DFT results

[r²SCAN] monoclinic Nb6C5 in C2/m: rms displacement along one axis at 0 K (Nb) = 0.031 Å, rms displacement along one axis at 0 K (C) = 0.050 Å
[r2SCAN+U] Fe2WO6 in Pbcn, No. 60: rms displacement along one axis at 0 K (Fe) = 0.039 Å, rms displacement along one axis at 0 K (W) = 0.027 Å, rms displacement along one axis at 0 K (O) = 0.053 Å
[r2SCAN+U] CaLaMnMoO6 in Pc, No. 7: rms displacement along one axis at 0 K (Ca) = 0.051 Å, rms displacement along one axis at 0 K (La) = 0.035 Å, rms displacement along one axis at 0 K (Mn) = 0.042 Å, rms displacement along one axis at 0 K (Mo) = 0.032 Å, rms displacement along one axis at 0 K (O) = 0.060 Å
[r²SCAN] Mg5In2 in Ibam, No. 72: rms displacement along one axis at 0 K (Mg) = 0.068 Å, rms displacement along one axis at 0 K (In) = 0.044 Å
[r²SCAN] Cr4SiSe8 in F-43m, No. 216: rms displacement along one axis at 0 K (Cr) = 0.044 Å, rms displacement along one axis at 0 K (Si) = 0.048 Å, rms displacement along one axis at 0 K (Se) = 0.041 Å
[r2SCAN+U] Ca2NiPtO6 in P2_1/c, No. 14: rms displacement along one axis at 0 K (Ca) = 0.049 Å, rms displacement along one axis at 0 K (Ni) = 0.039 Å, rms displacement along one axis at 0 K (Pt) = 0.027 Å, rms displacement along one axis at 0 K (O) = 0.058 Å
[r²SCAN] Sr6TaO8 in Fm-3m: rms displacement along one axis at 0 K (Sr) = 0.043 Å, rms displacement along one axis at 0 K (Ta) = 0.028 Å, rms displacement along one axis at 0 K (O) = 0.061 Å
[r2SCAN+U] Co2(AsO4)Cl in P2_1/m, No. 11: rms displacement along one axis at 0 K (Co) = 0.043 Å, rms displacement along one axis at 0 K (As) = 0.035 Å, rms displacement along one axis at 0 K (O) = 0.060 Å, rms displacement along one axis at 0 K (Cl) = 0.053 Å
[r²SCAN] AlSnO3 in P-31m, No. 162: rms displacement along one axis at 0 K (Al) = 0.043 Å, rms displacement along one axis at 0 K (Sn) = 0.032 Å, rms displacement along one axis at 0 K (O) = 0.053 Å
[r2SCAN+rVV10] PtSeS in C2/m, No. 12: rms displacement along one axis at 0 K (Pt) = 0.029 Å, rms displacement along one axis at 0 K (Se) = 0.038 Å, rms displacement along one axis at 0 K (S) = 0.046 Å
[r²SCAN] PrBi2O4Br in P4/mmm, No. 123: rms displacement along one axis at 0 K (Pr) = 0.032 Å, rms displacement along one axis at 0 K (Bi) = 0.031 Å, rms displacement along one axis at 0 K (O) = 0.057 Å, rms displacement along one axis at 0 K (Br) = 0.053 Å
[r²SCAN] Zr5Si4 in P41212: rms displacement along one axis at 0 K (Zr) = 0.034 Å, rms displacement along one axis at 0 K (Si) = 0.047 Å